Computed values

initially clean Cu(100) after adsorption of 15.8 O atoms per nm², reaction H2O(g) → O(surface) + H2(g), simulation cell with a 1.01 nm² cross-section parallel to the surface / r²SCAN+rVV10 (remark: this method missed its lab check; a rebuilt layer, which a real surface needn't reach; r2SCAN+rVV10's magnetism here may be an artefact) / avg. reaction energy, zero to current coverage: 0.89 eV